DFT results

rSCAN gives Ta$_2$VC$_3$ (C2/c) (+2.25% shear strain between [100] and [010]) a DOS near E$_F$ (about ±0.4 eV) of 0.423 states/eV per atom.

DFT-PBEsol gives LiLaW2S8 (I-4) an E$_{form}$ of -0.8 eV per atom.

PBE+U predicts that CuNiGaF$_6$ (P321) has a unit-cell parameter a of 8.897 angstrom and a lattice parameter c of 4.746 angstrom.

GFN1-xTB (tight binding) gives LiAg3Cl2Br2 (P4mm) (remark: without LO-TO splitting) a maximum zone-center phonon frequency (no LO-TO splitting) of 321 cm^-1.

DFT-PBEsol gives Fe$_2$NiB (I$\bar{4}$) (+0.5% biaxial strain in the (001) plane) a strain perpendicular to the (001) plane of -0.336 %.

DFT-PBEsol predicts that YScGaN$_3$ (P3m1) (-2.4% biaxial strain in the (0001) plane) has a unit-cell parameter a of 3.155 angstrom, a lattice parameter c of 7.788 angstrom, a D$_{calc}$ of 6.075 g/cm³, a mean distance to the closest neighbouring atom of 2.209 angstrom, a minimum first-shell distance around Y of 2.322 angstrom and a longest Y bond length in the first coordination shell of 2.328 angstrom.

DFT-PBE gives Ni$_6$MnSe$_8$ (Fm$\bar{3}$m) a D$_{calc}$ of 6.904 g/cm³, a mean distance to the closest neighbouring atom of 2.479 angstrom, a unit-cell parameter a of 9.998 angstrom and an average distance from the Se site to the atoms in its nearest-neighbour shell of 2.493 angstrom.

DFT (LDA) predicts that InGaN2 (P-6m2) has a volume of 13 Å3/atom.

DFT-r2SCAN gives WGeSi (Fdd2) an E$_{form}$ of 0.1 eV per atom.

PET-OMat-S (machine-learned potential) predicts that CoPtSi$_2$ (Pmm2) (remark: without LO-TO splitting) has a maximum zone-center phonon frequency (no LO-TO splitting) of 388 cm^-1.

HSE06@PBE gives K$_2$As$_4$S$_7$ (C2/c) a calculated minimum vertical band gap of 2.708 eV.

DFT-PBEsol predicts that SnGeSi$_2$O$_8$ (Imm2) (+2% biaxial strain in the (010) plane, other dimensions held) has a conduction-band effective mass of 0.27 m_0.